Computed values

| compound | symmetry | system | theory | remark | result |
|---|---|---|---|---|---|
| ordered W0.5Mo0.5Se2 | P-6m2, hexagonal | conduction electrons | r²SCAN with spin–orbit coupling | The undoped crystal's own electrons and holes change the coefficient by 10 μV/K or more up to 10¹⁸ per cm³ at 900 K, and the second set's often at heavier doping and lower temperature too. Those values hang on the gap, and on giving electrons and holes the same relaxation time. r2SCAN usually makes a gap too narrow. HSE06 gives these bands a gap of 1.30 eV | Seebeck coefficient at 600 K (doping 1e+18 per cm³) -685 μV/K; Seebeck coefficient at 600 K (doping 1e+19 per cm³) -488 μV/K; Seebeck coefficient at 600 K (doping 1e+20 per cm³) -295 μV/K; Seebeck coefficient at 600 K (doping 1e+21 per cm³) -123 μV/K |
| SrGe2O5 | C2/c, monoclinic | conduction electrons | r²SCAN with spin–orbit coupling | - | Seebeck coefficient at 600 K (doping 1e+18 per cm³) -449 μV/K; Seebeck coefficient at 600 K (doping 1e+19 per cm³) -256 μV/K; Seebeck coefficient at 600 K (doping 1e+20 per cm³) -95 μV/K |
| Pt5GaP | P4/mmm, tetragonal | conduction electrons | r²SCAN with spin–orbit coupling | The undoped crystal's own electrons and holes change the coefficient by 10 μV/K or more up to 10²¹ per cm³ at 300 K, up to 10²¹ at 600 K and up to 10²¹ at 900 K, and the second set's often at heavier doping and lower temperature too. Those values hang on the overlap, and on giving electrons and holes the same relaxation time. r2SCAN can close a real gap. HSE06 gives these bands no gap | Seebeck coefficient at 600 K (doping 1e+18 per cm³) 0 μV/K; Seebeck coefficient at 600 K (doping 1e+19 per cm³) 0 μV/K; Seebeck coefficient at 600 K (doping 1e+20 per cm³) -1 μV/K; Seebeck coefficient at 600 K (doping 1e+21 per cm³) -10 μV/K |
| Tl3NbS4 | I-43m, cubic | conduction electrons | HSE06 with spin–orbit coupling | - | Seebeck coefficient at 600 K (doping 1e+18 per cm³) -593 μV/K; Seebeck coefficient at 600 K (doping 1e+19 per cm³) -396 μV/K; Seebeck coefficient at 600 K (doping 1e+20 per cm³) -212 μV/K; Seebeck coefficient at 600 K (doping 1e+21 per cm³) -106 μV/K |
| CuPtGaO4 | Imma, orthorhombic | conduction electrons | r²SCAN with spin–orbit coupling | The undoped crystal's own electrons and holes change the coefficient by 10 μV/K or more up to 10¹⁹ per cm³ at 600 K and up to 10²⁰ at 900 K, and the second set's often at heavier doping and lower temperature too. Those values hang on the gap, and on giving electrons and holes the same relaxation time. r2SCAN usually makes a gap too narrow. HSE06 gives these bands a gap of 1.43 eV | Seebeck coefficient at 600 K (doping 1e+18 per cm³) -393 μV/K; Seebeck coefficient at 600 K (doping 1e+19 per cm³) -361 μV/K; Seebeck coefficient at 600 K (doping 1e+20 per cm³) -204 μV/K; Seebeck coefficient at 600 K (doping 1e+21 per cm³) -118 μV/K |
| SrAgScS3 | P21/m, monoclinic | hole carriers | r²SCAN with spin–orbit coupling | The undoped crystal's own electrons and holes change the coefficient by 10 μV/K or more up to 10¹⁸ per cm³ at 900 K, and the second set's often at heavier doping and lower temperature too. Those values hang on the gap, and on giving electrons and holes the same relaxation time. r2SCAN usually makes a gap too narrow. HSE06 gives these bands a gap of 1.61 eV | Seebeck coefficient at 600 K (doping 1e+18 per cm³) 615 μV/K; Seebeck coefficient at 600 K (doping 1e+19 per cm³) 418 μV/K; Seebeck coefficient at 600 K (doping 1e+20 per cm³) 225 μV/K; Seebeck coefficient at 600 K (doping 1e+21 per cm³) 54 μV/K |
| KMgH9C2O10 | P-1 | electrons | HSE06 with spin–orbit coupling | - | Seebeck coefficient at 600 K (doping 1e+18 per cm³) -515 μV/K; Seebeck coefficient at 600 K (doping 1e+19 per cm³) -319 μV/K; Seebeck coefficient at 600 K (doping 1e+20 per cm³) -140 μV/K |
| Li8PbO6 | R-3 | electrons | r²SCAN with spin–orbit coupling | - | Seebeck coefficient at 600 K (doping 1e+18 per cm³) -547 μV/K; Seebeck coefficient at 600 K (doping 1e+19 per cm³) -350 μV/K; Seebeck coefficient at 600 K (doping 1e+20 per cm³) -167 μV/K; Seebeck coefficient at 600 K (doping 1e+21 per cm³) -49 μV/K |
| BaCu2SnS4 | P3121 | holes | r²SCAN with spin–orbit coupling | The undoped crystal's own electrons and holes change the coefficient by 10 μV/K or more up to 10¹⁹ per cm³ at 900 K, and the second set's often at heavier doping and lower temperature too. Those values, of which some even have their sign reversed, hang on the gap, and on giving electrons and holes the same relaxation time. r2SCAN usually makes a gap too narrow. HSE06 gives these bands a gap of 1.60 eV | Seebeck coefficient at 600 K (doping 1e+18 per cm³) 626 μV/K; Seebeck coefficient at 600 K (doping 1e+19 per cm³) 434 μV/K; Seebeck coefficient at 600 K (doping 1e+20 per cm³) 245 μV/K; Seebeck coefficient at 600 K (doping 1e+21 per cm³) 101 μV/K |
| MgCd2O3 | P-3m1 | holes | r²SCAN with spin–orbit coupling | The undoped crystal's own electrons and holes change the coefficient by 10 μV/K or more up to 10¹⁸ per cm³ at 900 K, and the second set's often at heavier doping and lower temperature too. Those values hang on the gap, and on giving electrons and holes the same relaxation time. r2SCAN usually makes a gap too narrow. HSE06 gives these bands a gap of 2.08 eV | Seebeck coefficient at 600 K (doping 1e+18 per cm³) 854 μV/K; Seebeck coefficient at 600 K (doping 1e+19 per cm³) 656 μV/K; Seebeck coefficient at 600 K (doping 1e+20 per cm³) 457 μV/K; Seebeck coefficient at 600 K (doping 1e+21 per cm³) 260 μV/K |
| calcium hafnium oxide | R-3c, rhombohedral | hole carriers | HSE06 with spin–orbit coupling | - | Seebeck coefficient at 600 K (doping 1e+18 per cm³) 703 μV/K; Seebeck coefficient at 600 K (doping 1e+19 per cm³) 506 μV/K; Seebeck coefficient at 600 K (doping 1e+20 per cm³) 325 μV/K; Seebeck coefficient at 600 K (doping 1e+21 per cm³) 204 μV/K |
| silicon(IV) oxide | Cmc21, orthorhombic | hole carriers | HSE06 with spin–orbit coupling | The holes are so heavy that they may hop rather than move in bands, which the calculation assumes | Seebeck coefficient at 600 K (doping 1e+18 per cm³) 767 μV/K; Seebeck coefficient at 600 K (doping 1e+19 per cm³) 568 μV/K; Seebeck coefficient at 600 K (doping 1e+20 per cm³) 370 μV/K; Seebeck coefficient at 600 K (doping 1e+21 per cm³) 174 μV/K |
| AgTiF5 | Immm, orthorhombic | hole carriers | HSE06 with spin–orbit coupling | - | Seebeck coefficient at 600 K (doping 1e+18 per cm³) 821 μV/K; Seebeck coefficient at 600 K (doping 1e+19 per cm³) 623 μV/K; Seebeck coefficient at 600 K (doping 1e+20 per cm³) 424 μV/K; Seebeck coefficient at 600 K (doping 1e+21 per cm³) 226 μV/K |
| ordered CdTe0.5Se0.5 | I-42d, tetragonal | hole carriers | HSE06 with spin–orbit coupling | - | Seebeck coefficient at 600 K (doping 1e+18 per cm³) 583 μV/K; Seebeck coefficient at 600 K (doping 1e+19 per cm³) 387 μV/K; Seebeck coefficient at 600 K (doping 1e+20 per cm³) 203 μV/K; Seebeck coefficient at 600 K (doping 1e+21 per cm³) 73 μV/K |
| Zn(AsF6)F | Imma, orthorhombic | hole carriers | r²SCAN with spin–orbit coupling | - | Seebeck coefficient at 600 K (doping 1e+18 per cm³) 730 μV/K; Seebeck coefficient at 600 K (doping 1e+19 per cm³) 531 μV/K; Seebeck coefficient at 600 K (doping 1e+20 per cm³) 334 μV/K; Seebeck coefficient at 600 K (doping 1e+21 per cm³) 147 μV/K |
| diniobium pentoxide | P21/m, monoclinic | conduction electrons | HSE06 with spin–orbit coupling | - | Seebeck coefficient at 600 K (doping 1e+18 per cm³) -684 μV/K; Seebeck coefficient at 600 K (doping 1e+19 per cm³) -486 μV/K; Seebeck coefficient at 600 K (doping 1e+20 per cm³) -289 μV/K; Seebeck coefficient at 600 K (doping 1e+21 per cm³) -106 μV/K |
| cubic BaSnO3 | Pm-3m | holes | r²SCAN with spin–orbit coupling | - | Seebeck coefficient at 600 K (doping 1e+18 per cm³) 809 μV/K; Seebeck coefficient at 600 K (doping 1e+19 per cm³) 611 μV/K; Seebeck coefficient at 600 K (doping 1e+20 per cm³) 413 μV/K; Seebeck coefficient at 600 K (doping 1e+21 per cm³) 218 μV/K |
| cubic rubidium hexaiodotellurate(IV) | - | conduction electrons | HSE06 with spin–orbit coupling | - | Seebeck coefficient at 600 K (doping 1e+18 per cm³) -538 μV/K; Seebeck coefficient at 600 K (doping 1e+19 per cm³) -341 μV/K; Seebeck coefficient at 600 K (doping 1e+20 per cm³) -160 μV/K; Seebeck coefficient at 600 K (doping 1e+21 per cm³) -37 μV/K |
| pyrite-type MgSe2 | - | conduction electrons | HSE06 with spin–orbit coupling | - | Seebeck coefficient at 600 K (doping 1e+18 per cm³) -709 μV/K; Seebeck coefficient at 600 K (doping 1e+19 per cm³) -511 μV/K; Seebeck coefficient at 600 K (doping 1e+20 per cm³) -315 μV/K; Seebeck coefficient at 600 K (doping 1e+21 per cm³) -136 μV/K |
| YbZnSn | P63mc, hexagonal | conduction electrons | r²SCAN with spin–orbit coupling | The undoped crystal's own electrons and holes change the coefficient by 10 μV/K or more up to 10²¹ per cm³ at 300 K, up to 10²¹ at 600 K and up to 10²¹ at 900 K, and the second set's often at heavier doping and lower temperature too. Those values hang on the overlap, and on giving electrons and holes the same relaxation time. r2SCAN can close a real gap | Seebeck coefficient at 600 K (doping 1e+18 per cm³) -68 μV/K; Seebeck coefficient at 600 K (doping 1e+19 per cm³) -67 μV/K; Seebeck coefficient at 600 K (doping 1e+20 per cm³) -67 μV/K; Seebeck coefficient at 600 K (doping 1e+21 per cm³) -60 μV/K |
| BiMgO(AsO4) | P-1, triclinic | conduction electrons | r²SCAN with spin–orbit coupling | - | Seebeck coefficient at 600 K (doping 1e+18 per cm³) -715 μV/K; Seebeck coefficient at 600 K (doping 1e+19 per cm³) -517 μV/K; Seebeck coefficient at 600 K (doping 1e+20 per cm³) -320 μV/K; Seebeck coefficient at 600 K (doping 1e+21 per cm³) -132 μV/K |
| C12H12CdCl2N2O2 | P-1 | electrons | HSE06 with spin–orbit coupling | - | Seebeck coefficient at 600 K (doping 1e+18 per cm³) -677 μV/K; Seebeck coefficient at 600 K (doping 1e+19 per cm³) -479 μV/K; Seebeck coefficient at 600 K (doping 1e+20 per cm³) -282 μV/K; Seebeck coefficient at 600 K (doping 1e+21 per cm³) -88 μV/K |
| C11H8Cl2N2OZn | C2/c, monoclinic | conduction electrons | r²SCAN with spin–orbit coupling | The electrons are so heavy that they may hop rather than move in bands, which the calculation assumes | Seebeck coefficient at 600 K (doping 1e+18 per cm³) -720 μV/K; Seebeck coefficient at 600 K (doping 1e+19 per cm³) -522 μV/K; Seebeck coefficient at 600 K (doping 1e+20 per cm³) -324 μV/K; Seebeck coefficient at 600 K (doping 1e+21 per cm³) -124 μV/K |
| BaAu2Te2 | I41/amd, tetragonal | conduction electrons | HSE06 with spin–orbit coupling | - | Seebeck coefficient at 600 K (doping 1e+18 per cm³) -521 μV/K; Seebeck coefficient at 600 K (doping 1e+19 per cm³) -325 μV/K; Seebeck coefficient at 600 K (doping 1e+20 per cm³) -144 μV/K |
| CrGa4 | Im-3m | electrons | HSE06 with spin–orbit coupling | - | Seebeck coefficient at 600 K (doping 1e+18 per cm³) 28 μV/K; Seebeck coefficient at 600 K (doping 1e+19 per cm³) 26 μV/K; Seebeck coefficient at 600 K (doping 1e+20 per cm³) 8 μV/K; Seebeck coefficient at 600 K (doping 1e+21 per cm³) -34 μV/K |
| BiAsSe3 | P21/m, monoclinic | conduction electrons | HSE06 with spin–orbit coupling | - | Seebeck coefficient at 600 K (doping 1e+18 per cm³) -496 μV/K; Seebeck coefficient at 600 K (doping 1e+19 per cm³) -312 μV/K; Seebeck coefficient at 600 K (doping 1e+20 per cm³) -155 μV/K; Seebeck coefficient at 600 K (doping 1e+21 per cm³) -69 μV/K |
| LaBiO3 | Pnma, orthorhombic | hole carriers | HSE06 with spin–orbit coupling | - | Seebeck coefficient at 600 K (doping 1e+18 per cm³) 614 μV/K; Seebeck coefficient at 600 K (doping 1e+19 per cm³) 417 μV/K; Seebeck coefficient at 600 K (doping 1e+20 per cm³) 225 μV/K; Seebeck coefficient at 600 K (doping 1e+21 per cm³) 77 μV/K |
| barium orthothiosilicate | Pnma, orthorhombic | conduction electrons | HSE06 with spin–orbit coupling | - | Seebeck coefficient at 600 K (doping 1e+18 per cm³) -622 μV/K; Seebeck coefficient at 600 K (doping 1e+19 per cm³) -424 μV/K; Seebeck coefficient at 600 K (doping 1e+20 per cm³) -230 μV/K; Seebeck coefficient at 600 K (doping 1e+21 per cm³) -71 μV/K |
| Ca5P8 | C2/m | electrons | HSE06 with spin–orbit coupling | - | Seebeck coefficient at 600 K (doping 1e+18 per cm³) -629 μV/K; Seebeck coefficient at 600 K (doping 1e+19 per cm³) -432 μV/K; Seebeck coefficient at 600 K (doping 1e+20 per cm³) -239 μV/K; Seebeck coefficient at 600 K (doping 1e+21 per cm³) -71 μV/K |
| CaMg3O4 | Pmmm | electrons | HSE06 with spin–orbit coupling | - | Seebeck coefficient at 600 K (doping 1e+18 per cm³) -449 μV/K; Seebeck coefficient at 600 K (doping 1e+19 per cm³) -256 μV/K; Seebeck coefficient at 600 K (doping 1e+20 per cm³) -95 μV/K |
| tetragonal LiErO2 | - | conduction electrons | HSE06 hybrid DFT | - | Seebeck coefficient at 600 K (doping 1e+18 per cm³) -484 μV/K; Seebeck coefficient at 600 K (doping 1e+19 per cm³) -289 μV/K; Seebeck coefficient at 600 K (doping 1e+20 per cm³) -118 μV/K |
| GaBF4 | Pnma, orthorhombic | hole carriers | HSE06 with spin–orbit coupling | The holes are so heavy that they may hop rather than move in bands, which the calculation assumes | Seebeck coefficient at 600 K (doping 1e+18 per cm³) 844 μV/K; Seebeck coefficient at 600 K (doping 1e+19 per cm³) 646 μV/K; Seebeck coefficient at 600 K (doping 1e+20 per cm³) 447 μV/K; Seebeck coefficient at 600 K (doping 1e+21 per cm³) 250 μV/K |